DFT results

compound	space group	method	optical absorption per unit volume of a small spherical particle in water between 400 and 700 nm [μm²/μm³]	optical absorption per unit volume of a small spherical particle in water between 700 and 1350 nm [μm²/μm³]
Pd3MgLa2Si4	P-4m2, #115	r2SCAN meta-GGA	19	7.8
ThPSe	P4/nmm, #129	r2SCAN meta-GGA	9.5	14
IrFe3Ta2	P6_3/mmc, #194	r2SCAN meta-GGA	12	3.9
Ir3Hf5	P6_3/mcm, #193	r2SCAN meta-GGA	12	4.4